First-principles data

A Ga atom (with a share of the trapped electrons; neighbours O at 1.81, 1.84, 1.84 and 1.93 Å; nearest metal In at 3.00 Å; 2.29 Å from the defect) at an O vacancy (charge 0; the missing O was bonded to 1 In, 1 Ga and 2 Zn; nearest metals In at 1.6 Å, Zn at 1.8 Å, Ga at 2.3 Å, Zn at 2.8 Å and Ga at 3.4 Å) in amorphous phase of InGaZnO4 (270 K/ps quench) was studied in r²SCAN (remark: not checked against measurements; a learned potential made the glass; with the core hole its sign may differ), where its initial-state Ga 1s binding-energy shift (relative to its element's mean in the defect-free film) equals 0.08 eV and its initial-state Ga 1s binding-energy shift (relative to the same atom without the defect) equals 0.32 eV.